α-K$_{3}$NiO$_{2}$ / r2SCAN / elastic shear modulus 13 GPa / Young's modulus E 34 GPa
Heusler MgNi2In (Fm-3m) / r2SCAN / density 7.45 g/cm^3 / signed distance to the hull of all other phases (positive above) 16 meV atom⁻¹ / cohesive energy (E$_{coh}$) 3.53 eV per atom / total DOS at the Fermi energy 0.56 per eV per atom
Tb$_{5}$ZrN$_{6}$ (No. 12) / r2SCAN / formation energy per atom -1.96 eV per atom
VAs (No. 194) / r2SCAN+rVV10 / max. atomic moment 1.68 μ_B / saturation magnetisation μ_0M_s 0.00 T / magnitude of the spin polarization at the Fermi level 0.00 % / energy change from FM to the most stable non-FM ordering -92 meV per magnetic atom
Tl23Cu7AuTcBr48 (P-1) / r2SCAN+U+rVV10 (remark: the magnetic order is undecided) / max. atomic moment 2.14 μ_B / saturation magnetisation μ_0M_s 0.01 T / magnitude of the spin polarization at the Fermi level 58 % / energy change from FM to the most stable non-FM ordering -2 meV per magnetic atom
Ni3Al2Ge (P4/mmm), (103) surface, no spin / r2SCAN / surface energy 1.28 J m⁻²
Ge$_{2}$S$_{3}$ (No. 162) / HSE06 / formation energy per atom -0.34 eV per atom
Hf3Zr3Mo4N6S8Br6 (P3) / r2SCAN / atomic volume 19.8 Å3/atom
BiCuOS (P4/nmm) / r2SCAN / atomic volume 16.1 Å3/atom
(10-1)-oriented Na$_{3}$Mg$_{2}$SbO$_{6}$ surface (No. 12) / r2SCAN / surface energy 0.96 J m⁻²
Li$_{3}$OF (No. 221) / HSE06 / calculated bandgap energy 5.76 eV
ZnSe$_{2}$ (No. 84) / r2SCAN+rVV10 / density 4.86 g/cm^3 / signed distance to the hull of all other phases (positive above) 162 meV atom⁻¹ / cohesive energy (E$_{coh}$) 2.75 eV per atom